Calculated properties

[DFT-LDA] A15 Ta3Au (space group Pm-3n), +1% uniaxial strain along [001]: theoretical VBM–CBM gap = 0.00 eV; vs experiment: unstrained Ta3Au (A15, Pm-3n): band gap 0 eV (a metal, no gap)
[DFT (PBEsol)] Ga2ZnMgBa (space group I-4m2): theoretical VBM–CBM gap = 0.00 eV